Computed values

rev-vdW-DF2//r2SCAN+rVV10 run on amorphous SiO₂ with 4.1 OH/nm², MoO2Cl2 adsorbed on a full inhibitor layer of methanesulfonic acid (bound by MeSO3H + OH* → CH3SO3* + H2O; 3.4 per nm²), slab cell with a surface area of 1.45 nm² (remark: not checked against measurements; one patch of a glass that a learned potential made; the slab has a lower form) finished: adsorption energy for molecular (undissociated) adsorption, negative if favorable = -0.46 eV
optB88-vdW//r2SCAN+rVV10 run on clean tungsten (110) surface, tetrakis(dimethylamido)zirconium adsorbed on a full inhibitor layer of acetic acid (bound by AcOH → C2H3O2* + ½ H2; 7.4 per nm²), slab cell with a surface area of 1.48 nm² (remark: not checked against measurements) finished: adsorption energy for molecular (undissociated) adsorption, negative if favorable = -0.78 eV
r2SCAN+rVV10 run on a-Si₃N₄ with 4.3 NH₂/nm² and 4.3 NH/nm², tetrakis(dimethylamido)hafnium adsorbed on a full inhibitor layer of 2,2,6,6-tetramethyl-3,5-heptanedione (enol) (bound by Hthd + NH2* → C11H19O2* + NH3; 1.7 per nm²), slab cell with a surface area of 1.16 nm² (remark: not checked against measurements; one patch of a glass that a learned potential made; the slab has a lower form) finished: adsorption energy for molecular (undissociated) adsorption, negative if favorable = -0.69 eV
rev-vdW-DF2//r2SCAN+rVV10 run on clean ruthenium (0001) surface, tetrakis(dimethylamido)hafnium adsorbed on a full inhibitor layer of 2,2,6,6-tetramethyl-3,5-heptanedione (enol) (bound by Hthd → C11H19O2* + ½ H2; 1.9 per nm²), less one molecule per cell,, slab cell with a surface area of 1.57 nm² (remark: not checked against measurements) finished: adsorption energy for molecular (undissociated) adsorption, negative if favorable = -0.92 eV